Mo2CrRuN4 (space group P3m1), P3m1 chemical order, 9% hetero-pairs / DFT-HSE06 (remark: doubtful: it includes the strain energy of another functional's geometry) / total energy with respect to the P-3m1 configuration with 18% unlike-atom pairs 143.2 meV/atom